Simulation summary

The point defect V(Mo)× in W₂MoSe₂Te₄ (space group #156) (36-atom supercell, elemental reference states) was studied in PET-OMAD-S (machine-learned potential) (remark: doubtful: it includes the strain energy of another functional's geometry), where its E_form equals 2.64 eV.